Compound; Space group; System; Theory; Remark; Result
(112̄0) CdHgSSe surface; P3m1; 8.5 Å thick layer; HSEsol; -; computed bandgap energy 2.02 eV
La₂YIn₃Te₆; C2/m; neutral tellurium-on-indium antisite (site 1 of 2), 36-atom host supercell, chemical potentials taken from the elemental phases; PBEsol; -; formation energy 0.98 eV
Sc₂Cu₃Ga; R3̄m; -; r2SCAN+D3(BJ)-ATM; -; electronic density of states near the Fermi level (within about 0.4 eV) 0.662 states/eV per atom
Sr₂CaPt₇Si₂; C2/m; neutral silicon vacancy, 36-atom simulation cell; HSE06; -; electronic density of states near the Fermi level (within about 0.4 eV) 0.256 states/eV per atom
(101̄0) BaMnP₂S₈ surface; P3̄; 10.0 Å thick layer; r²SCAN; -; net magnetization 0.25 Bohr magnetons per atom
(0 1 0) Sr₂Ag₂Ge surface; C2/c; 11.9 Å thick layer; HSE06; -; computed bandgap energy 0.00 eV
RbAg₂Cl₃; Immm; -; r²SCAN; -; enthalpy of formation -1.17 eV per atom
CuFeSb; R3̄m; palladium atom occupying a copper lattice site (6-fold site), site fraction 1/8; PBEsol; -; "electronic density of states near the Fermi level (within about 0.4 eV) 0.816 states/eV per atom; spin polarization ratio near the Fermi energy -40.42 %; total magnetic moment per cell 13.66 Bohr magnetons; maximum local spin moment 2.008 Bohr magnetons"
TiMoS₂Se₂; P3m1; bromine atom occupying a sulfur lattice site (next to 3 Ti), site fraction 1/8; rVV10; -; electronic density of states near the Fermi level (within about 0.4 eV) 0.349 states/eV per atom
(1 0 0) AuAsO₃ surface; C2/m; 9.7 Å thick layer; r2SCAN+rVV10; -; E_vac − E_CBM 5.78 eV
(0 0 1) Cu₄Al surface; P2₁/m; 12.7 Å thick layer; LDA; -; electronic density of states near the Fermi level (within about 0.2 eV) 0.359 states/eV per atom
(0 1 0) In₃Al₂PSb₄ surface; Cm; 6.6 Å thick layer; r²SCAN; -; γ_surf 0.54 J/m²
Sc₅PtPd₂; Fmmm; neutral palladium-on-platinum antisite, 32-atom simulation cell; r2SCAN+SOC; -; electronic density of states near the Fermi level (within about 0.4 eV) 1.020 states/eV per atom
HfNiP; Pnma; -; HSE06; -; electronic density of states near the Fermi level (within about 0.4 eV) 0.343 states/eV per atom
In₄GeS₃; Pmmn; -; r²SCAN; -; "cell length a 5.597 Å; lattice parameter b 8.665 Å; c 8.585 Å; mass density 5.010 g cm⁻³; nearest-neighbor distance averaged over all atoms 2.636 Å; shortest interatomic contact 2.597 Å"
U₂SiGeO₇N; P1; two dopants in close proximity; PBEsol+SOC; doubtful: the moment doesn't fit the electron count, so bands are partly filled on this k-mesh; "total magnetic moment per cell 4.772 Bohr magnetons; maximum local spin moment 1.372 Bohr magnetons; magnitude of the largest atomic orbital magnetic moment 1.790 Bohr magnetons"
La₃Mn₂Sb₃O₁₄; R3̄m; bismuth atom occupying an antimony lattice site, site fraction 1/6; LDA; -; "total magnetic moment per cell 18 Bohr magnetons; maximum local spin moment 4.761 Bohr magnetons"
Cs3RbCd2Pb2; Pm; -; r²SCAN; -; Cs₂CdPb–Rb₂CdPb mixing energy (Cmcm endmembers as reference) 2.179 meV atom⁻¹
Y₆TaNbO₁₄; C2/m; neutral niobium self-interstitial, 44-atom simulation cell; DD-PBE0; doubtful; computed largest spacing between adjacent energy levels near the Fermi level 2.521 eV
CaRu₂P₂; I4/mmm; neutral carbon interstitial defect, 25-atom host supercell, chemical potentials taken from the elemental phases; PBEsol; -; formation energy 2.27 eV
Sn3S2Se4; C2/m; -; LDA; without LO-TO splitting; highest Γ-point phonon frequency 298 1/cm
EuCl₂; Pnma; neutral chlorine vacancy (12-fold site), 24-atom simulation cell; PBEsol; -; "computed largest spacing between adjacent energy levels near the Fermi level 0.651 eV; computed energy gap between occupied and unoccupied states 0.651 eV"
chalcopyrite AgInSe2; I-42d; Sc substituting for Ag, 1 in 10; PET-OMat-S (machine-learned potential); -; substitutional energy -1.91 eV
B-type Sc₂O₃; C2/m; tin atom occupying a scandium lattice site (site 3 of 3), site fraction 1/12; PET-OMat-S (machine-learned potential); -; substitutional energy 5.92 eV